Calculated properties

RPBE ΔSCF on r2SCAN+rVV10 geometries gives a Br atom (in Br3Si; bonded to Si) of reacted SiBr4 (split into Br3Si (on Ti) and Br (on Ti)) on clean TiN(100) surface (coverage 0.86 × 10¹⁴ cm⁻²) (remark: not checked against measurements; other products may be lower; a charge-transfer final state, so the main line may lie higher) a Br 3d5/2 binding energy shift relative to Br bonded to Si in gas-phase SiBr4 (work function of the adsorbate-free surface added) of -4.04 eV.

PBEsol ΔSCF on r2SCAN+rVV10 geometries gives a Br atom (bonded to 3 Co of the surface; one of 2 alike) of reacted Br2 (split into 2 × Br (on Co)) on clean Co(0001) surface (coverage 1.19 × 10¹⁴ cm⁻²) (remark: not checked against measurements; other products may be lower) a Br 3d5/2 XPS BE shift (ref. Br bonded to Br in Br2 gas, adsorbate-free surface WF added) of -3.27 eV.